We ran DFT-r2SCAN on Mg3Sc4Rh (P4/mmm, tetragonal) (remark: doubtful) and found that its net spin moment is 0.04 μB/atom.

We ran LAK on TiCd2Sn (P4/mmm, tetragonal) and found that its density of states within about 0.2 eV of the Fermi energy is 0.462 states/eV per atom and its mean Fermi velocity ⟨v_F⟩ is 4.742 10⁵ m/s.